Computed values

Calculations on a neutral missing Mo atom (v$_\text{Mo}$) in C15 HfMo$_{2}$ (Hf-rich case, periodic cell with 24 atoms) with PET-OMAD-S (machine-learned potential) yield a defect formation enthalpy ΔH$_{f}$ of 2.53 eV.
Calculations on a neutral missing Se atom (v$_\text{Se}$) in NaCuSe (P4/nmm) (24-atom supercell, referenced to the pure elements) with PET-MAD-S 1.6+D3(BJ) (machine-learned potential) yield a defect formation enthalpy ΔH$_{f}$ of 3.26 eV.
With LDA, we obtain for a neutral missing Nb atom (v$_\text{Nb}$) in NbReB$_{4}$ (P$\bar{6}$m2) (48-atom supercell, referenced to the pure elements) a defect formation enthalpy ΔH$_{f}$ of 4.97 eV.
With PET-OMat-S (machine-learned potential), we obtain for a neutral Mg interstitial in h-MgO (P63/mmc) (32-atom cell, Mg-rich) a defect formation enthalpy ΔH$_{f}$ of 5.87 eV.
Calculations on a neutral interstitial Li atom (Li$_\text{i}$) in SrCuO$_{2}$ (Cmcm) (32-atom supercell, referenced to the pure elements) with PBE (remark: doubtful: it includes the strain energy of another functional's geometry) yield a defect formation enthalpy ΔH$_{f}$ of -0.96 eV.
With PBEsol, we obtain for a neutral interstitial Li atom (Li$_\text{i}$) in In$_{3}$GaN$_{4}$ (R3m) (32-atom supercell, referenced to the pure elements) a defect formation enthalpy ΔH$_{f}$ of -0.22 eV.
With MACE-MPA-0 (machine-learned potential), we obtain for a neutral missing O atom (v$_\text{O}$) (next to 2 Zr) in Ba$_{2}$ZrTiO$_{6}$ (P4mm) (40-atom supercell, referenced to the pure elements) a defect formation enthalpy ΔH$_{f}$ of 5.68 eV.
With SevenNet-l3i5 (machine-learned potential), we obtain for a neutral interstitial Li atom (Li$_\text{i}$) in 1T-titanium(IV) selenide (Ti-rich case, periodic cell with 27 atoms) (remark: doubtful: it includes the strain energy of another functional's geometry) a defect formation enthalpy ΔH$_{f}$ of -1.47 eV.
With MACE-MPA-0+D3(BJ) (machine-learned potential), we obtain for a neutral missing P atom (v$_\text{P}$) in boron thiophosphate (I222) (in-plane strain: +2.4% biaxial, plane: (001), cell size: 36 atoms, μ$_{i}$ = μ$_{i}$(pure element)) a defect formation enthalpy ΔH$_{f}$ of 2.23 eV.
Calculations on a neutral missing Pt atom (v$_\text{Pt}$) in MnP-type platinum monosilicide (Pt-rich case, periodic cell with 32 atoms) with PET-MAD-S 1.6 (machine-learned potential) yield a defect formation enthalpy ΔH$_{f}$ of 2.00 eV.
Calculations on a neutral missing Rh atom (v$_\text{Rh}$) (11-fold site) in Rh$_{3}$Si$_{2}$ (P$\bar{3}$m1) (in-plane strain: -1% biaxial, plane: (0001), cell size: 30 atoms, μ_Si at the Si-rich limit) with rev-vdW-DF2 (remark: doubtful: it includes the strain energy of another functional's geometry) yield a defect formation enthalpy ΔH$_{f}$ of 0.95 eV.
Calculations on a neutral Ge-on-Si antisite (Ge$_\text{Si}$) (4-fold site) in Ge$_{3}$Si$_{3}$N$_{8}$ (R$\bar{3}$m) (28-atom supercell, referenced to the pure elements) with PBE yield a defect formation enthalpy ΔH$_{f}$ of 1.96 eV.
With MACE-MPA-0 (machine-learned potential), we obtain for a neutral missing O atom (v$_\text{O}$) in anatase titanium(IV) oxide (O-rich case, periodic cell with 30 atoms) a defect formation enthalpy ΔH$_{f}$ of 4.71 eV.
With PBE, we obtain for a neutral missing O atom (v$_\text{O}$) (site 3 of 6) in MgCd$_{3}$Zn$_{2}$O$_{6}$ (P3m1) (36-atom supercell, referenced to the pure elements) a defect formation enthalpy ΔH$_{f}$ of 3.19 eV.
With LDA, we obtain for a neutral Te-on-Bi antisite (Te$_\text{Bi}$) in a sheet of BiSbTe$_{3}$ (20-atom supercell, referenced to the pure elements) (remark: doubtful: it includes the strain energy of another functional's geometry) a defect formation enthalpy ΔH$_{f}$ of 1.13 eV.
With PBE, we obtain for a neutral missing Be atom (v$_\text{Be}$) in BeCo$_{2}$O$_{3}$ (Imm2) (30-atom supercell, referenced to the pure elements) (remark: doubtful) a defect formation enthalpy ΔH$_{f}$ of 3.85 eV.